First-principles data

According to PBEsol, ScNiO3 (space group Pnma) (non-spin-polarized) has a total energy minus that of the run with ferromagnetic starting moments of 21.07 meV per Ni atom.
At the GAM level, La2NiGaO6 (space group C2/m) (collinear AFM, moments changing sign from one (010) plane to the next) (remark: doubtful: it includes the strain energy of another functional's geometry) shows a total energy minus that of the run with ferromagnetic starting moments of -3.96 meV per Ni atom.
According to MS0, K4NiO4 (space group C2/m) (no spin) (remark: doubtful: it includes the strain energy of another functional's geometry) has a total energy minus that of the run with ferromagnetic starting moments of 919.1 meV per Ni atom.
At the r2SCAN level, InNiF6 (space group R-3) (collinear AFM, moments changing sign from one (10-10) plane to the next) (remark: doubtful: it includes the strain energy of another functional's geometry) shows a total energy minus that of the run with ferromagnetic starting moments of 86.86 meV per Ni atom.
At the LDA level, Pt2PdNi4 (space group C2/m) (non-spin-polarized) (remark: doubtful: it includes the strain energy of another functional's geometry) shows a total energy minus that of the run with ferromagnetic starting moments of 23.32 meV per Ni atom.
At the SCAN level, Ni2ZrSnO6 (space group R3) (collinear AFM, moments changing sign from one (0001) plane to the next) (remark: doubtful: it includes the strain energy of another functional's geometry) shows a total energy minus that of the run with ferromagnetic starting moments of -27.71 meV per Ni atom.
According to PBEsol+U, Rb3NiO2 (space group P42/mnm) (spins alternating (001) planes) (remark: doubtful: it includes the strain energy of another functional's geometry) has a total energy minus that of the run with ferromagnetic starting moments of -1.42 meV per Ni atom.
According to optPBE-vdW, Pt4Ni3Sn (space group I4/mmm) (collinear AFM, moments changing sign from one (110) plane to the next) (remark: doubtful: it includes the strain energy of another functional's geometry) has a total energy minus that of the run with ferromagnetic starting moments of 17.71 meV per Ni atom.
According to r²SCAN-L, Rb2LiNiF6 (space group Fm-3m) (non-spin-polarized) (remark: doubtful: it includes the strain energy of another functional's geometry) has a total energy minus that of the run with ferromagnetic starting moments of 374.8 meV per Ni atom.
According to PBEsol+U, LaNi2S4 (space group I41/a) (non-spin-polarized) (remark: doubtful: it includes the strain energy of another functional's geometry) has a total energy minus that of the run with ferromagnetic starting moments of 2.90 meV per Ni atom.
At the HSE06 level, Pt5Ni (space group P4/mmm) (non-spin-polarized) (remark: doubtful: it includes the strain energy of another functional's geometry) shows a total energy minus that of the run with ferromagnetic starting moments of 882.0 meV per Ni atom.
At the LAK level, PdNi (space group Cmcm) (non-spin-polarized) (remark: doubtful: it includes the strain energy of another functional's geometry) shows a total energy minus that of the run with ferromagnetic starting moments of 285.3 meV per Ni atom.
At the BLYP level, NiIn2O4 spinel (non-spin-polarized) (remark: doubtful: it includes the strain energy of another functional's geometry) shows a total energy minus that of the run with ferromagnetic starting moments of 656.6 meV per Ni atom.
According to r2SCAN, Ni3Ag5 (space group Cmmm) (non-spin-polarized) (remark: doubtful: it includes the strain energy of another functional's geometry) has a total energy minus that of the run with ferromagnetic starting moments of 14.63 meV per Ni atom.
At the r2SCAN level, PtNi4Zn (space group Cmmm) (non-spin-polarized) (remark: doubtful: it includes the strain energy of another functional's geometry) shows a total energy minus that of the run with ferromagnetic starting moments of 58.78 meV per Ni atom.
According to LDA, Ni7Zn3 (space group C2/m) (no spin) (remark: doubtful: it includes the strain energy of another functional's geometry) has a total energy minus that of the run with ferromagnetic starting moments of 1.39 meV per Ni atom.
According to LDA (VWN), PtNi6Ge (space group P-6m2) (non-spin-polarized) (remark: doubtful: it includes the strain energy of another functional's geometry) has a total energy minus that of the run with ferromagnetic starting moments of -0.07 meV per Ni atom.
According to HSE06, CsRbCdNiF6 (space group F-43m) (collinear AFM, moments changing sign from one (001) plane to the next) (remark: doubtful: it includes the strain energy of another functional's geometry) has a total energy minus that of the run with ferromagnetic starting moments of -1.99 meV per Ni atom.
According to WC, 2H-CsNiF3 (non-spin-polarized) (remark: doubtful: it includes the strain energy of another functional's geometry) has a total energy minus that of the run with ferromagnetic starting moments of 1206 meV per Ni atom.
According to HSEsol, MgPt2Ni (space group P4/mmm) (collinear AFM, moments changing sign from one (100) plane to the next) (remark: doubtful: it includes the strain energy of another functional's geometry) has a total energy minus that of the run with ferromagnetic starting moments of -25.90 meV per Ni atom.